Computed values

1. GaIn3P4 [Amm2], at 6 GPa: PBE harmonic average of the effective mass of holes over crystal directions 0.169 mₑ
2. Al4PAs2Sb [Pm]: WC harmonic average of the effective mass of holes over crystal directions 0.277 mₑ
3. InScY6N8 [C2/m]: LDA harmonic average of the effective mass of holes over crystal directions 0.510 mₑ
4. Al3PN2 [Cmc21], -1.5% uniaxial strain along [001]: PBE (remark: doubtful) harmonic average of the effective mass of holes over crystal directions 0.925 mₑ
5. GaAlAsP [Pmm2], -2.4% biaxial strain in the (010) plane: r2SCAN harmonic average of the effective mass of holes over crystal directions 0.256 mₑ, E_strain 14.05 meV/atom, average in-plane stress (tensile positive) -4.444 GPa
6. MoW3O8 [P-6m2]: PBEsol (remark: doubtful: the gap is so narrow that the bands may be inverted) harmonic average of the effective mass of holes over crystal directions 0.464 mₑ
7. SnGeO4 [R-3m]: SCAN (remark: doubtful) harmonic average of the effective mass of holes over crystal directions 3.774 mₑ
8. matlockite (PbFCl), at 2 GPa: AM05 (remark: doubtful) harmonic average of the effective mass of holes over crystal directions 0.900 mₑ
9. Sn2Ge2Se3Te [Pm], +1.6% uniaxial strain along [010]: LDA harmonic average of the effective mass of holes over crystal directions 0.188 mₑ, E_strain 1.118 meV/atom, axial stress under uniaxial loading (tensile positive) 0.930 GPa
10. Al2YLaO6 [P3m1]: PBEsol (remark: doubtful) harmonic average of the effective mass of holes over crystal directions 1.736 mₑ
11. Cd4SSeTe2 [Pm], at 2 GPa: PW91 harmonic average of the effective mass of holes over crystal directions 0.447 mₑ
12. Pb2KCl5 [I4/mcm], at 3 GPa: PBEsol harmonic average of the effective mass of holes over crystal directions 1.478 mₑ
13. MoWO6, nanosheet, -2% biaxial strain in its plane: GLLB-SC harmonic average of the effective mass of holes over crystal directions 1.285 mₑ
14. HgMgSe2 [R3m], at 4.5 GPa: GLLB-SC harmonic average of the effective mass of holes over crystal directions 0.247 mₑ
15. Ga3InO6 [R3], +3% biaxial strain in the (0001) plane: WC harmonic average of the effective mass of holes over crystal directions 1.832 mₑ
16. TaCuO3 [R-3c]: PBEsol (remark: doubtful) harmonic average of the effective mass of holes over crystal directions 2.168 mₑ